When a metal with a share of the trapped electrons at an O vacancy holding one H (charge -1; with two electrons trapped on metals) in amorphous InGaZnO4 (cooled at 270 K/ps) is calculated with r2SCAN meta-GGA (remark: such values missed their lab check, which had only other elements; a learned potential made the glass; most sites may ionize in a larger cell; some sites aren't minima in HSE06; most sites include a lasting rearrangement of the glass; most sites are probably less stable than at charge +1), the mean magnitude of the ¹¹⁵In quadrupolar coupling constant C_Q over the 7 sites coordinated by 5 O is 265 MHz.
We ran LAK on r2SCAN geometries on a metal with a share of the trapped electrons at an O vacancy (charge 0) in amorphous In-Zn-O with In:Zn = 1:3 (remark: such values missed their lab check, which had only other elements; a learned potential made the glass; most sites may ionize in a larger cell; some sites include a lasting rearrangement of the glass) and found that its 23-site mean of the magnitude of C_Q = eQV_zz/h for In-115 where the atom in question is In is 216 MHz, its lowest absolute value of C_Q(¹¹⁵In) across 23 sites occupied by indium is 117 MHz, its maximum magnitude of the ¹¹⁵In quadrupolar coupling constant C_Q over 23 In sites is 298 MHz, its variability (1 SD) in the magnitude of the ¹¹⁵In QCC (C_Q) across 23 In-occupied sites is 53 MHz, its mean magnitude of the ¹¹⁵In quadrupolar coupling constant C_Q over the 3 sites coordinated by 3 O is 275 MHz and its mean magnitude of the ¹¹⁵In quadrupolar coupling constant C_Q over the 15 sites coordinated by 4 O is 203 MHz.
When the metal atom (of those within 4 Å) whose 1s level changes most at interstitial H (charge +1) in a-InGaZnO (In:Ga:Zn = 3:2:1) is calculated with HSE06 on r2SCAN geometries (remark: such values missed their lab check, which had only other elements; a learned potential made the glass; some sites include a lasting rearrangement of the glass), the 12-site mean of the magnitude of C_Q = eQV_zz/h for In-115 where the atom in question is In is 269 MHz, the lowest absolute value of C_Q(¹¹⁵In) across 12 sites occupied by indium is 112 MHz, the maximum magnitude of the ¹¹⁵In quadrupolar coupling constant C_Q over 12 In sites is 431 MHz and the variability (1 SD) in the magnitude of the ¹¹⁵In QCC (C_Q) across 12 In-occupied sites is 100 MHz.
When a metal with a share of the trapped electrons at interstitial H (charge -1; with two electrons trapped on metals) in amorphous In-Zn-O with In:Zn = 5:1 is calculated with r2SCAN meta-GGA (remark: such values missed their lab check, which had only other elements; a learned potential made the glass; most sites may ionize in a larger cell; some sites aren't minima in HSE06; most sites include a lasting rearrangement of the glass; most sites are probably less stable than at charge +1), the 44-site mean of the magnitude of C_Q = eQV_zz/h for In-115 where the atom in question is In is 251 MHz, the lowest absolute value of C_Q(¹¹⁵In) across 44 sites occupied by indium is 76 MHz, the maximum magnitude of the ¹¹⁵In quadrupolar coupling constant C_Q over 44 In sites is 422 MHz, the variability (1 SD) in the magnitude of the ¹¹⁵In QCC (C_Q) across 44 In-occupied sites is 91 MHz, the mean magnitude of the ¹¹⁵In quadrupolar coupling constant C_Q over the 13 sites coordinated by 3 O is 338 MHz and the mean magnitude of the ¹¹⁵In quadrupolar coupling constant C_Q over the 17 sites coordinated by 4 O is 201 MHz.
We ran LAK on r2SCAN geometries on the metal atom (of those within 4 Å) whose 1s level changes most at an O vacancy (charge +2) in amorphous In-Zn-O with In:Zn = 2:1 (remark: such values missed their lab check, which had only other elements; a learned potential made the glass; some sites aren't minima in HSE06; some sites include a lasting rearrangement of the glass) and found that its 24-site mean of the magnitude of C_Q = eQV_zz/h for In-115 where the atom in question is In is 247 MHz, its lowest absolute value of C_Q(¹¹⁵In) across 24 sites occupied by indium is 133 MHz, its maximum magnitude of the ¹¹⁵In quadrupolar coupling constant C_Q over 24 In sites is 412 MHz, its variability (1 SD) in the magnitude of the ¹¹⁵In QCC (C_Q) across 24 In-occupied sites is 70 MHz, its mean magnitude of the ¹¹⁵In quadrupolar coupling constant C_Q over the 5 sites coordinated by 4 O is 230 MHz and its mean magnitude of the ¹¹⁵In quadrupolar coupling constant C_Q over the 16 sites coordinated by 5 O is 261 MHz.
We ran r2SCAN meta-GGA on the nearest metal to an H on metal at an O vacancy holding one H (charge -1; with two electrons trapped on metals) in amorphous In-Ga-O with In:Ga = 1:1 (remark: such values missed their lab check, which had only other elements; a learned potential made the glass; most sites may ionize in a larger cell; some sites aren't minima in HSE06; most sites are probably less stable than at charge +1) and found that its 12-site mean of the magnitude of C_Q = eQV_zz/h for In-115 where the atom in question is In is 275 MHz, its lowest absolute value of C_Q(¹¹⁵In) across 12 sites occupied by indium is 111 MHz, its maximum magnitude of the ¹¹⁵In quadrupolar coupling constant C_Q over 12 In sites is 442 MHz, its variability (1 SD) in the magnitude of the ¹¹⁵In QCC (C_Q) across 12 In-occupied sites is 101 MHz, its magnitude of the ¹¹⁵In quadrupole coupling constant C_Q (e²qQ/h), mean of 9 sites bonded to 4 O and 1 H is 300 MHz and its magnitude of the ¹¹⁵In quadrupole coupling constant C_Q (e²qQ/h), mean of 3 sites bonded to 5 O and 1 H is 200 MHz.
When a metal with a share of the trapped electrons at an O vacancy (charge 0) in amorphous In-Ga-Zn oxide (In:Ga:Zn = 2:3:1) is calculated with HSE06 on r2SCAN geometries (remark: such values missed their lab check, which had only other elements; a learned potential made the glass; some sites may ionize in a larger cell; some sites include a lasting rearrangement of the glass), the 26-site mean of the magnitude of C_Q = eQV_zz/h for In-115 where the atom in question is In is 264 MHz, the lowest absolute value of C_Q(¹¹⁵In) across 26 sites occupied by indium is 100 MHz, the maximum magnitude of the ¹¹⁵In quadrupolar coupling constant C_Q over 26 In sites is 444 MHz, the variability (1 SD) in the magnitude of the ¹¹⁵In QCC (C_Q) across 26 In-occupied sites is 87 MHz, the mean magnitude of the ¹¹⁵In quadrupolar coupling constant C_Q over the 8 sites coordinated by 3 O is 318 MHz and the mean magnitude of the ¹¹⁵In quadrupolar coupling constant C_Q over the 13 sites coordinated by 4 O is 247 MHz.
When the nearest metal to an H on metal at interstitial H (charge -1) in a-InGaZnO (In:Ga:Zn = 5:1:6) is calculated with LAK on r2SCAN geometries (remark: such values missed their lab check, which had only other elements; a learned potential made the glass; some sites include a lasting rearrangement of the glass; most sites probably have a lower form), the 9-site mean of the magnitude of C_Q = eQV_zz/h for In-115 where the atom in question is In is 205 MHz, the lowest absolute value of C_Q(¹¹⁵In) across 9 sites occupied by indium is 165 MHz, the maximum magnitude of the ¹¹⁵In quadrupolar coupling constant C_Q over 9 In sites is 252 MHz and the variability (1 SD) in the magnitude of the ¹¹⁵In QCC (C_Q) across 9 In-occupied sites is 31 MHz.
When a metal with a share of the trapped electrons at an O vacancy holding one H (charge -1; with two electrons trapped on metals) in a-InGaZnO (In:Ga:Zn = 1:3:6) is calculated with LAK on r2SCAN geometries (remark: such values missed their lab check, which had only other elements; a learned potential made the glass; most sites may ionize in a larger cell; some sites aren't minima in HSE06; some sites include a lasting rearrangement of the glass; most sites are probably less stable than at charge +1), the 8-site mean of the magnitude of C_Q = eQV_zz/h for In-115 where the atom in question is In is 281 MHz, the lowest absolute value of C_Q(¹¹⁵In) across 8 sites occupied by indium is 157 MHz, the maximum magnitude of the ¹¹⁵In quadrupolar coupling constant C_Q over 8 In sites is 370 MHz and the variability (1 SD) in the magnitude of the ¹¹⁵In QCC (C_Q) across 8 In-occupied sites is 78 MHz.
When the nearest metal to an H on metal at an O vacancy holding one H (charge -1; with two electrons trapped on metals) in In2O3 in the amorphous phase is calculated with LAK on r2SCAN geometries (remark: such values missed their lab check, which had only other elements; a learned potential made the glass; most sites may ionize in a larger cell; some sites aren't minima in HSE06; some sites include a lasting rearrangement of the glass; most sites are probably less stable than at charge +1), the 9-site mean of the magnitude of C_Q = eQV_zz/h for In-115 where the atom in question is In is 284 MHz, the lowest absolute value of C_Q(¹¹⁵In) across 9 sites occupied by indium is 139 MHz, the maximum magnitude of the ¹¹⁵In quadrupolar coupling constant C_Q over 9 In sites is 437 MHz, the variability (1 SD) in the magnitude of the ¹¹⁵In QCC (C_Q) across 9 In-occupied sites is 98 MHz, the magnitude of the ¹¹⁵In quadrupole coupling constant C_Q (e²qQ/h), mean of 4 sites bonded to 4 O and 1 H is 306 MHz and the magnitude of the ¹¹⁵In quadrupole coupling constant C_Q (e²qQ/h), mean of 4 sites bonded to 5 O and 1 H is 281 MHz.